Task: estimate the r2SCAN+rVV10 with HSE06 band edges result for orthorhombic Bi₂SiO₅ (110)/cubic Si (100), coincidence cell 3.
Answer: ΔEv (Bi₂SiO₅ relative to Si) -2.29 eV and ΔEc (Bi₂SiO₅ relative to Si) 0.328 eV

Task: estimate the r2SCAN+rVV10 with HSE06 band edges result for P21/c Bi2O3(10-1) on Fm-3m AgCl(100).
Answer: ΔEv (Bi₂O₃ relative to AgCl) 0.759 eV and ΔEc (Bi₂O₃ relative to AgCl) 1.46 eV

Q: What does r2SCAN+rVV10 with HSE06 band edges give for hexagonal MoTe₂ (0001)/orthorhombic FeP₂ (010)?
A: The ΔEv (MoTe₂ relative to FeP₂) is 0.753 eV and the ΔEc (MoTe₂ relative to FeP₂) is 0.347 eV.

Task: estimate the r2SCAN+rVV10 with HSE06 band edges result for monoclinic HfZrO₄ (102̄) [ferroelectric hafnia (210)]/HfO₂ (011) (Pbca), coincidence cell 3.
Answer: ΔEv (HfZrO₄ relative to HfO₂) 0.0369 eV and ΔEc (HfZrO₄ relative to HfO₂) -0.253 eV

Q: What does r2SCAN+rVV10 with HSE06 band edges give for orthorhombic TlI (010)/tetragonal CuInSe₂ (101)?
A: The ΔEv (TlI relative to CuInSe₂) is -0.711 eV and the ΔEc (TlI relative to CuInSe₂) is 0.798 eV.

Task: estimate the r2SCAN+rVV10 with HSE06 band edges result for cubic ScPtSb (110)/cubic GaAs (110).
Answer: ΔEv (ScPtSb relative to GaAs) 0.719 eV and ΔEc (ScPtSb relative to GaAs) 0.190 eV

Q: What does r2SCAN+rVV10 with HSE06 band edges give for cubic RbCaF₃ (100)/cubic Si (100), coincidence cell 2?
A: The ΔEv (RbCaF₃ relative to Si) is -5.40 eV and the ΔEc (RbCaF₃ relative to Si) is 2.20 eV.

Q: What does r2SCAN+rVV10 with HSE06 band edges give for orthorhombic BaPdS₂ (010)/GaSe (0001) (P6₃/mmc), coincidence cell 2?
A: The ΔEv (BaPdS₂ relative to GaSe) is 0.894 eV and the ΔEc (BaPdS₂ relative to GaSe) is 0.303 eV.

Task: estimate the r2SCAN+rVV10 with HSE06 band edges result for cubic GaN (110)/rhombohedral CaCN₂ (011̄2).
Answer: ΔEv (GaN relative to CaCN₂) 0.258 eV and ΔEc (GaN relative to CaCN₂) -1.59 eV

Task: estimate the r2SCAN+rVV10 with HSE06 band edges result for cubic SnF₃ (100)/cubic InAs (100).
Answer: ΔEv (SnF₃ relative to InAs) -3.22 eV and ΔEc (SnF₃ relative to InAs) 0.456 eV

Q: What does r2SCAN+rVV10 with HSE06 band edges give for trigonal Ba₃MgNb₂O₉ (0001)/orthorhombic Ta₃N₅ (110)?
A: The ΔEv (Ba₃MgNb₂O₉ relative to Ta₃N₅) is -1.71 eV and the ΔEc (Ba₃MgNb₂O₉ relative to Ta₃N₅) is 0.314 eV.

Q: What does r2SCAN+rVV10 with HSE06 band edges give for cubic LiCl (100)/orthorhombic SrSnO₃ (010)?
A: The ΔEv (LiCl relative to SrSnO₃) is -0.420 eV and the ΔEc (LiCl relative to SrSnO₃) is 3.90 eV.

Task: estimate the r2SCAN+rVV10 with HSE06 band edges result for cubic CoSb₃ (110)/cubic YNiBi (110).
Answer: ΔEv (CoSb₃ relative to YNiBi) -0.0921 eV and ΔEc (CoSb₃ relative to YNiBi) 0.483 eV

Task: estimate the r2SCAN+rVV10 with HSE06 band edges result for orthorhombic K₂Se₃ (010)/rhombohedral NaHoS₂ (101̄4) (remark: 4f levels left out).
Answer: ΔEv (K₂Se₃ relative to NaHoS₂) 0.579 eV and ΔEc (K₂Se₃ relative to NaHoS₂) -1.05 eV

Q: What does r2SCAN+rVV10 with HSE06 band edges give for cubic MgS (100)/monoclinic GdNbO₄ (010) (remark: 4f levels left out)?
A: The ΔEv (MgS relative to GdNbO₄) is 2.57 eV and the ΔEc (MgS relative to GdNbO₄) is 1.21 eV.

Task: estimate the r2SCAN+rVV10 with HSE06 band edges result for tetragonal SrO₂ (001)/monoclinic MgWO₄ (110).
Answer: ΔEv (SrO₂ relative to MgWO₄) 2.53 eV and ΔEc (SrO₂ relative to MgWO₄) 2.42 eV

Q: What does r2SCAN+rVV10 with HSE06 band edges give for cubic MgO (100)/tetragonal SnF₄ (001)?
A: The ΔEv (MgO relative to SnF₄) is 4.58 eV and the ΔEc (MgO relative to SnF₄) is 5.73 eV.

Q: What does r2SCAN+rVV10 with HSE06 band edges give for orthorhombic CaCl₂ (010)/cubic GaAs (100)?
A: The ΔEv (CaCl₂ relative to GaAs) is -3.66 eV and the ΔEc (CaCl₂ relative to GaAs) is 2.08 eV.

Q: What does r2SCAN+rVV10 with HSE06 band edges give for hexagonal WS₂ (0001)/orthorhombic Cu₂CdSiSe₄ (110)?
A: The ΔEv (WS₂ relative to Cu₂CdSiSe₄) is 0.00611 eV and the ΔEc (WS₂ relative to Cu₂CdSiSe₄) is -0.0637 eV.

Task: estimate the r2SCAN+rVV10 with HSE06 band edges result for orthorhombic MgB₄ (101)/cubic InP (110), coincidence cell 3.
Answer: ΔEv (MgB₄ relative to InP) 1.37 eV and ΔEc (MgB₄ relative to InP) 0.663 eV

Q: What does r2SCAN+rVV10 with HSE06 band edges give for Ia-3 Gd2O3(110) on F-43m BN(110) (remark: 4f levels left out)?
A: The ΔEv (Gd₂O₃ relative to BN) is -1.03 eV and the ΔEc (Gd₂O₃ relative to BN) is -1.43 eV.

Q: What does r2SCAN+rVV10 with HSE06 band edges give for cubic SiGe (110)/cubic GaAs (110)?
A: The ΔEv (SiGe relative to GaAs) is 0.217 eV and the ΔEc (SiGe relative to GaAs) is -0.0811 eV.

Q: What does r2SCAN+rVV10 with HSE06 band edges give for monoclinic InTaO₄ (010)/tetragonal CuInSe₂ (101)?
A: The ΔEv (InTaO₄ relative to CuInSe₂) is -2.61 eV and the ΔEc (InTaO₄ relative to CuInSe₂) is 2.00 eV.

Task: estimate the r2SCAN+rVV10 with HSE06 band edges result for Cmce BaB2Se6(001) on P63/mmc MoTe2(0001).
Answer: ΔEv (BaB₂Se₆ relative to MoTe₂) -0.923 eV and ΔEc (BaB₂Se₆ relative to MoTe₂) 0.459 eV

Task: estimate the r2SCAN+rVV10 with HSE06 band edges result for F-43m CdTe(110) on I222 Ag2BaSnS4(001).
Answer: ΔEv (CdTe relative to Ag₂BaSnS₄) -0.380 eV and ΔEc (CdTe relative to Ag₂BaSnS₄) -0.410 eV

Q: What does r2SCAN+rVV10 with HSE06 band edges give for cubic RbF (100)/cubic CaS (100)?
A: The ΔEv (RbF relative to CaS) is -4.61 eV and the ΔEc (RbF relative to CaS) is -0.265 eV.

Q: What does r2SCAN+rVV10 with HSE06 band edges give for rhombohedral RbSmSe₂ (101̄4)/hexagonal AgAlO₂ (112̄0) (remark: 4f levels left out)?
A: The ΔEv (RbSmSe₂ relative to AgAlO₂) is 1.01 eV and the ΔEc (RbSmSe₂ relative to AgAlO₂) is 0.643 eV.

Task: estimate the r2SCAN+rVV10 with HSE06 band edges result for rhombohedral AgScO₂ (011̄2)/cubic CdTe (110), coincidence cell 2.
Answer: ΔEv (AgScO₂ relative to CdTe) -1.49 eV and ΔEc (AgScO₂ relative to CdTe) 0.740 eV

Task: estimate the r2SCAN+rVV10 with HSE06 band edges result for P212121 BaSiO3(001) on Cmc21 Al4CO4(010).
Answer: ΔEv (BaSiO₃ relative to Al₄CO₄) -0.857 eV and ΔEc (BaSiO₃ relative to Al₄CO₄) 0.394 eV

Q: What does r2SCAN+rVV10 with HSE06 band edges give for orthorhombic ScAlN₂ (100) [wurtzite (11-20)]/hexagonal Na₃As (101̄0)?
A: The ΔEv (ScAlN₂ relative to Na₃As) is -2.28 eV and the ΔEc (ScAlN₂ relative to Na₃As) is 1.21 eV.

Q: What does r2SCAN+rVV10 with HSE06 band edges give for trigonal Cs₂PtC₂ (112̄0)/monoclinic Y₂SiO₅ (111̄)?
A: The ΔEv (Cs₂PtC₂ relative to Y₂SiO₅) is 3.45 eV and the ΔEc (Cs₂PtC₂ relative to Y₂SiO₅) is -1.60 eV.

Q: What does r2SCAN+rVV10 with HSE06 band edges give for tetragonal MnO₂ (110)/tetragonal AgGaSe₂ (101)?
A: The ΔEv (MnO₂ relative to AgGaSe₂) is -1.22 eV and the ΔEc (MnO₂ relative to AgGaSe₂) is -0.834 eV.